DFT results

formula, symmetry, case, method, result
In2Ga2SSe3, Pm, "-3.6% equibiaxial strain in (001), other strain components zero", r2SCAN+D3(BJ), direction-averaged hole mass m_h (harmonic mean) 0.347 m_e; E_strained − E_unstrained 25.72 meV/atom; mean biaxial stress (tension positive) -4.616 GPa
Ta-V-Cr-Mo compound TaV2Cr4Mo, Pmmm, -, MACE-MPA-0 (machine-learned potential), modulus of rigidity (Hill average) 80.47 GPa; VRH Young's modulus 217.3 GPa; Voigt-Reuss-Hill Poisson ratio ν_VRH 0.350; longitudinal wave velocity of the polycrystalline aggregate 6.207 km/s; v_t (polycrystal) 2.982 km/s; Θ_D (elastic) 419.6 K